Simulation summary

GGA-PBEsol predicts that the Hf-Ti-Mn-Co compound HfTiMnCo [P4mm] has a calculated band gap of 0.00 eV.

GGA-PBEsol gives CoGe2 (cobalt digermanide) [Cmce] (+1.8% [001]/[100] shear strain) a density of states within about 0.4 eV of the Fermi level of 0.445 states/eV per atom, an energy relative to the unstrained cell of 1.006 meV/atom and a shear stress of 1.286 GPa.

GGA-PBEsol predicts that Ca2La4Pb2ON [I4/mmm] (remark: without LO-TO splitting) has a highest zone-center phonon frequency of 349 cm⁻¹.

evGW0@r2SCAN predicts that the indium aluminum oxide In3AlO6 [P-6m2] (uniaxial strain ∥ [11-20]: -0.8%) has a calculated band gap of 2.93 eV.

LDA gives IrAsSe [P2_13] (remark: doubtful: it includes the strain energy of another functional's geometry) a formation energy of -0.55 eV per atom.

PET-OMat-S (machine-learned potential) predicts that BeMg3S3Se [R3m] has a shear modulus (Hill average) of 17.97 GPa, a Young's modulus (Hill average) of 48.70 GPa, an elastic constant C11 of 78.80 GPa, an elastic constant C12 of 44.18 GPa, an elastic constant C13 of 36.61 GPa and an elastic constant C33 of 116.2 GPa.

r²SCAN predicts that InGa5P3Sb3 [P3m1] ((11-20) plane strained biaxially by -3%, remaining dimensions unchanged) (remark: without LO-TO splitting) has a highest zone-center phonon frequency of 384 cm⁻¹.

TASK predicts that Mo3WO12 [Cm] has a calculated smallest direct gap of 1.824 eV.

PET-MAD-S 1.6 (machine-learned potential) predicts that the cesium zinc antimonide CsZnSb [P-6m2] has a formation energy of -0.53 eV per atom.

GGA-PBEsol gives CdCN2 (cadmium carbodiimide) [R-3m] (uniaxial strain ∥ [11-20]: +0.75%) an energy relative to the unstrained cell of 0.181 meV/atom and a uniaxial stress, positive in tension of 0.592 GPa.

rSCAN gives HfB (hafnium monoboride) [Cmcm] (using the NbB cell parameters) a density of states within about 0.2 eV of the Fermi level of 0.521 states/eV per atom and a mean Fermi velocity of 4.396 10⁵ m/s.

BLYP predicts that the sodium lithium vanadium oxide NaLi2VO4 [I-42m] has a calculated band gap of 3.74 eV.

HSE predicts that Sr4Au4AsP3 [Imm2] has a calculated band gap of 0.58 eV.

HSE03 gives RbCuS [P63/mmc] an elastic constant C13 of 14.95 GPa, an elastic constant C33 of 61.82 GPa, an elastic constant C44 of 18.17 GPa, a Poisson's ratio (Hill average) of 0.239, a longitudinal speed of sound in a polycrystal of 4.217 km/s and a transverse speed of sound in a polycrystal of 2.470 km/s.

GGA-PBEsol gives Sc2AgGa3 [P3m1] a formation energy of -0.57 eV per atom.

GGA-PBEsol gives the bismuth tantalum sulfide BiTaS4 [I4_1/a] (remark: doubtful) a hole mass (harmonic mean over directions) of 0.717 m_e.